DFT results

HfZrS3Te (space group #8), freestanding sheet, 2 monolayers by r2SCAN+D3(BJ) => nearest-neighbor distance averaged over all atoms 2.600 Å, z_max − z_min of the atomic positions 9.622 Å, avg. interlayer spacing 6.303 Å
ZnSe (space group P4/nmm), sheet, 1 layer by PBE+D3(BJ) => nearest-neighbor distance averaged over all atoms 2.522 Å, z_max − z_min of the atomic positions 3.037 Å, lattice parameter a 4.026 Å
cobalt metal, slab model of the (0001) surface, thickness ~12 Å, Rh replacing the outermost Co atoms by DFT-PBE => nearest-neighbor distance averaged over all atoms 2.475 Å, z_max − z_min of the atomic positions 10.30 Å, nearest-neighbour distance from a substitution site to the rest of the slab 2.578 Å
CdHgSSe (space group #160), (11-20) face, t_film = 4.3 Å by DFT-PBE => nearest-neighbor distance averaged over all atoms 2.528 Å, film thickness t from the outermost nuclear positions 2.761 Å, minimum distance between any two atoms 2.486 Å
HfTiMo2C4 (space group #12), (010) face, t_film = 7.8 Å by DFT-PBE => nearest-neighbor distance averaged over all atoms 2.081 Å, film thickness t from the outermost nuclear positions 6.275 Å, minimum distance between any two atoms 1.990 Å
Ni3IrGe2Si2 (space group I4mm), (100) surface, 6.9 Å film by DFT-PBE => nearest-neighbor distance averaged over all atoms 2.385 Å, film thickness t from the outermost nuclear positions 4.889 Å, minimum distance between any two atoms 2.310 Å
In2NP (space group #156), (11-20) face, t_film = 5.7 Å by DFT-PBEsol => nearest-neighbor distance averaged over all atoms 2.206 Å, film thickness t from the outermost nuclear positions 4.668 Å, minimum distance between any two atoms 2.061 Å
In3NAsSb (space group #156), (11-20) face, t_film = 4.2 Å by DFT-PBE => nearest-neighbor distance averaged over all atoms 2.408 Å, film thickness t from the outermost nuclear positions 3.257 Å, minimum distance between any two atoms 2.108 Å